DFT results

With rev-vdW-DF2, we obtain for an ordered monolayer of the phosphonic acid C7H9O3P (R-PO(OH)2 → RPO3H* + ½ H2, R = benzyl) on (110) face of bare tungsten (molecular coverage 3.54 nm⁻², 1 per periodic cell) (remark: this kind of calculation missed its lab check; such changes were mostly too negative) a change in work function on coating of -2.55 eV.

With rev-vdW-DF2, we obtain for an ordered monolayer of the carboxylic acid C8H8O2 (R-COOH → RCOO* + H*, R = benzyl, H* on a surface anion) on unpassivated (110) face of rutile-structured SnO2 (molecular coverage 4.66 nm⁻², 2 per periodic cell) (remark: this kind of calculation missed its lab check; sensitive to the slab's thickness; such changes were mostly too negative; not every molecule is bonded to the surface; protons moved, so the layer isn't quite the equation's product) a change in work function on coating (the step in the vacuum level, with no band bending) of -1.90 eV.

Calculations on an ordered monolayer of the amine C10H6F17N (R-NH2 → RNH2*, R = 1H,1H,2H,2H-perfluorodecyl) on (100) face of bare copper (molecular coverage 2.63 nm⁻², 1 per periodic cell) with rev-vdW-DF2 (remark: this kind of calculation missed its lab check; such changes were mostly too negative) yield a change in work function on coating of -0.98 eV.

Calculations on an ordered monolayer of the thiol C18H38S (R-SH → RS* + ½ H2, R = octadecyl) on uncoated ZrN(100) substrate (molecular coverage 4.77 nm⁻², 1 per periodic cell) with r²SCAN+rVV10 on rev-vdW-DF2 geometries (remark: this kind of calculation missed its lab check; such changes were mostly too negative) yield a change in work function on coating of 1.05 eV.

Calculations on an ordered monolayer of the aminosilane C15H33NSi (O-H* + R-SiMe2(NMe2) → O-SiMe2R* + HNMe2, R = undec-10-enyl) on hydroxylated α-Al2O3(0001), with 15.3 bridging OH per nm² (2.56 molecules per nm², 2 per cell) with r²SCAN+rVV10 on rev-vdW-DF2 geometries (remark: this kind of calculation missed its lab check; such changes were mostly too negative) yield a change in work function on coating (the step in the vacuum level, with no band bending) of 0.47 eV.

Calculations on an ordered monolayer of the phosphonic acid C12H27O3P (R-PO(OH)2 → RPO3H* + H*, R = dodecyl, H* on a surface anion) on uncovered (0001) surface of the hexagonal phase of La2O3 (molecular coverage 4.99 nm⁻², 2 per periodic cell) with rev-vdW-DF2 (remark: this kind of calculation missed its lab check; such changes were mostly too negative; protons moved, so the layer isn't quite the equation's product; includes a rearrangement of the surface) yield a change in work function on coating (the step in the vacuum level, with no band bending) of -0.19 eV.

Calculations on an ordered monolayer of the phosphonic acid C4H11O3P (R-PO(OH)2 → RPO3H* + ½ H2, R = butyl) on (110) face of bare tantalum (molecular coverage 3.72 nm⁻², 2 per periodic cell) with BEEF-vdW on rev-vdW-DF2 geometries (remark: this kind of calculation missed its lab check; such changes were mostly too negative) yield a change in work function on coating of -2.67 eV.

Calculations on an ordered monolayer of the sulfonic acid C10H5F17O3S (R-SO3H → RSO3* + ½ H2, R = 1H,1H,2H,2H-perfluorodecyl) on bare Co(0001) (3.17 molecules per nm², 1 per cell) with BEEF-vdW on rev-vdW-DF2 geometries (remark: this kind of calculation missed its lab check; such changes were mostly too negative) yield a change in work function on coating of -0.35 eV.

Calculations on an ordered monolayer of the alcohol C4H10O (R-OH → RO* + ½ H2, R = butyl) on bare Rh(111) (5.36 molecules per nm², 1 per cell) with r²SCAN+rVV10 on rev-vdW-DF2 geometries (remark: this kind of calculation missed its lab check; such changes were mostly too negative) yield a change in work function on coating of -1.55 eV.

Calculations on an ordered monolayer of the amine C10H6F17N (R-NH2 → RNH2*, R = 1H,1H,2H,2H-perfluorodecyl) on uncoated MgO(100) substrate (molecular coverage 3.25 nm⁻², 2 per periodic cell) with BEEF-vdW on rev-vdW-DF2 geometries (remark: this kind of calculation missed its lab check; such changes were mostly too negative) yield a change in work function on coating (the step in the vacuum level, with no band bending) of -0.78 eV.

With rev-vdW-DF2, we obtain for an ordered monolayer of the phosphonic acid C8H19O3P (R-PO(OH)2 → RPO3H* + H*, R = octyl, H* on a surface anion) on unpassivated (110) face of rutile-structured GeO2 (molecular coverage 2.8 nm⁻², 1 per periodic cell) (remark: this kind of calculation missed its lab check; sensitive to the slab's thickness; such changes were mostly too negative) a change in work function on coating (the step in the vacuum level, with no band bending) of -2.38 eV.

With r²SCAN+rVV10 on rev-vdW-DF2 geometries, we obtain for an ordered monolayer of the amine C8H19N (R-NH2 → RNH2*, R = octyl) on clean (001) surface of tetragonal, β-Mo2N-structured W2N (molecular coverage 5.46 nm⁻², 1 per periodic cell) (remark: this kind of calculation missed its lab check; such changes were mostly too negative) a change in work function on coating of -2.49 eV.

With rev-vdW-DF2, we obtain for an ordered monolayer of the phosphonic acid C11H23O3P (R-PO(OH)2 → RPO3H* + H*, R = undec-10-enyl, H* on a surface anion) on pristine (-111) facet of monoclinic-phase ZrO2 (molecular coverage 4.51 nm⁻², 2 per periodic cell) (remark: this kind of calculation missed its lab check; such changes were mostly too negative; a proton has passed between the heads, so the equation gives their average form) a change in work function on coating (the step in the vacuum level, with no band bending) of -0.79 eV.

Calculations on an ordered monolayer of the thiol C11H24OS (R-SH → RS* + ½ H2, R = 11-hydroxyundecyl) on bare Pt(111) (5 molecules per nm², 1 per cell) with r²SCAN+rVV10 on rev-vdW-DF2 geometries (remark: this kind of calculation missed its lab check; such changes were mostly too negative) yield a change in work function on coating of -2.07 eV.

Calculations on an ordered monolayer of the phosphonic acid C12H27O3P (R-PO(OH)2 → RPO3* + H2, R = dodecyl) on (111) face of bare aluminum (molecular coverage 3.63 nm⁻², 1 per periodic cell) with optB88-vdW on rev-vdW-DF2 geometries (remark: this kind of calculation missed its lab check; such changes were mostly too negative; noisy by about 0.05 eV; a thicker slab binds a little more weakly) yield a change in work function on coating of -1.11 eV.

Calculations on an ordered monolayer of the amine C4H11N (R-NH2 → RNH2*, R = butyl) on bare Ti(0001) (5.39 molecules per nm², 2 per cell) with BEEF-vdW on rev-vdW-DF2 geometries (remark: this kind of calculation missed its lab check; r2SCAN+rVV10's magnetism here may be an artefact; such changes were mostly too negative; without spin, though the layer may be magnetic; its size may be too small, as electrons may leak into the layer) yield a change in work function on coating of -2.68 eV.